DFT results

| crystal | symmetry | case | method | cell volume per atom [A^3/atom] |
|---|---|---|---|---|
| Hf2TaNbC4 | Imma | Imma order with 62% unlike pairs | PET-MAD-S 1.6 (machine-learned potential) | 11.7 |